{"compound": "Sr₂PdIn₇", "space_group": "P-4m2, No. 115", "method": "r2SCAN", "450 nm reflectance [%]": 62, "550 nm reflectance [%]": 61, "633 nm reflectance [%]": 61, "650 nm reflectance [%]": 60}
{"compound": "Am₂Bi", "space_group": "I4/mmm, No. 139", "method": "r2SCAN+rVV10", "volume per atom [Å³/atom]": 32.2}
{"compound": "Ca₂NiIr₃Sb₄", "space_group": "P-4m2, No. 115", "method": "r2SCAN", "avg. Bader charge (Ca) [e]": 1.46, "avg. Bader charge (Ni) [e]": -0.16, "avg. Bader charge (Ir) [e]": -1.26, "avg. Bader charge (Sb) [e]": 0.26}
{"compound": "SrCuIn₅", "space_group": "P4/mmm, No. 123", "method": "r2SCAN", "ω_p [eV]": 5.93, "Fermi velocity v_F (rms) [×10⁵ m/s]": 8.44, "ρ·λ [×10⁻¹⁶ Ω m²]": 13.0, "lowest plasma frequency ω_p [eV]": 5.22, "largest principal value of ω_p [eV]": 6.25, "resistivity × MFP along the best axis [×10⁻¹⁶ Ω m²]": 12.2}
{"compound": "SnSbO4", "space_group": "I41md", "method": "r2SCAN", "Sb 5p orbital occupancy per atom": 1.2, "occupied Sb 5p band centre relative to E_F [eV]": -7.39, "O 2p orbital occupancy per atom": 5.0, "occupied O 2p band centre relative to E_F [eV]": -5.71}
{"compound": "Sr₃MnAs₃", "space_group": "Pnma, No. 62", "method": "HSE06", "calculated VBM–CBM gap [eV]": 0.00}
{"compound": "Hf₈C₂N₃", "space_group": "C2/m, No. 12", "method": "r2SCAN", "avg. Bader charge (Hf) [e]": 1.32, "avg. Bader charge (C) [e]": -2.31, "avg. Bader charge (N) [e]": -1.98}
{"compound": "Zr₇In₃N₂", "space_group": "Cmmm, No. 65", "method": "r2SCAN", "EFG tensor eigenvalue V_zz for N [×10²¹ V/m²]": 2.26, "N-site field-gradient asymmetry parameter": 0.17, "magnitude of C_Q(N) [MHz]": 1.12, "N NQR frequency ν_NQR (highest line) [MHz]": 0.885}